Simulation summary

At the r2SCAN+rVV10 level, a slab model of the orthorhombic Pca21 HfO2 (101) surface (free-standing, 8 cation layers) (polar axis ∥ c, double-sided HF adsorption at 1 per 36 Å² per face) (remark: not checked against measurements) shows a mean bond length of F bound to 1 cation (at the polarization's positive face) of 1.95 Å, a mean Bader charge of F bound to 1 cation (at the polarization's positive face) of -0.74 e, an average M–O_3c bond length on the positive polar face of 2.11 Å, a mean Bader charge q_B of μ_3-O at the surface on the positive side of the polarization of -1.30 e, a d_avg(OH–cation) for 2-fold coordination at the positive polar surface of 2.17 Å and a mean atoms-in-molecules (AIM) charge of OH shared by 2 cations on the positively poled face of -0.68 e.

At the r2SCAN+rVV10 level, a free-standing (011) film of 8 cation layers cut from polar orthorhombic (Pca21) ZrO2 (polar axis c, with 2 × (O replaced by 2 F) on each face per 38 Å² cell) (remark: not checked against measurements; it may have no barrier to the lower form; only metastable) shows a mean bond length of F bound to 1 cation (at the polarization's negative face) of 1.88 Å, a mean Bader charge of F bound to 1 cation (at the polarization's negative face) of -0.65 e, an average bond length of 2-fold coordinated F at the negative polar surface of 2.15 Å, a mean QTAIM charge of F coordinated by 2 cations at the negative-polarization surface of -0.77 e, an average bond length of 3-fold coordinated O at the negative polar surface of 2.08 Å and a mean QTAIM charge of O coordinated by 3 cations at the negative-polarization surface of -1.28 e.

At the r2SCAN+rVV10 level, a slab model of the orthorhombic Pca21 Hf0.5Zr0.5O2 (101) surface (free-standing, 8 cation layers) (polarized along c, alternating planes of hafnium and zirconium, 2 oxygen per 37 Å² of each face exchanged for 2 fluorine apiece) (remark: not checked against measurements; it may have no barrier to the lower form; only metastable) shows a mean bond length of F bound to 1 cation (at the polarization's positive face) of 1.89 Å, a mean Bader charge of F bound to 1 cation (at the polarization's positive face) of -0.68 e, an average M–F_2c bond length on the positive polar face of 2.17 Å, a mean Bader charge q_B of μ_2-F at the surface on the positive side of the polarization of -0.76 e, an average M–O_3c bond length on the positive polar face of 2.09 Å and a mean Bader charge q_B of μ_3-O at the surface on the positive side of the polarization of -1.28 e.